DFT results

- Al₅Ni₄Rh (space group P4/mmm), (110) slab, film thickness 6.1 Å: r2SCAN+rVV10 (remark: doubtful: it includes the strain energy of another functional's geometry) specific surface energy 2.04 J/m²
- AlNiSc (space group P6̄2m), (101̄0) slab, film thickness 5.9 Å: MACE-MPA-0 (machine-learned potential) specific surface energy 1.54 J/m²
- CoFe₃Mn (space group Cmmm), (010) slab, film thickness 9.9 Å: HISS (remark: doubtful: it includes the strain energy of another functional's geometry) specific surface energy 1.93 J/m²
- Ba4SbBr5 (space group C2/m), (010) surface, 7.4 Å film: DFT (r2SCAN) specific surface energy 0.39 J/m²
- chalcopyrite BeGeN₂, (110) slab, film thickness 4.4 Å: DFT (r2SCAN) specific surface energy 2.42 J/m²
- CoTa (space group Cmcm), (010) slab, film thickness 4.1 Å: AM05 (remark: doubtful: it includes the strain energy of another functional's geometry) specific surface energy 3.29 J/m²
- AuCu₂ (space group I4/mmm), (110) slab, film thickness 4.3 Å: WC (remark: doubtful: it includes the strain energy of another functional's geometry) specific surface energy 1.61 J/m²
- RbKCaH4 (space group I4mm), (100) surface, 4.4 Å film: DFT-PBEsol specific surface energy 0.27 J/m²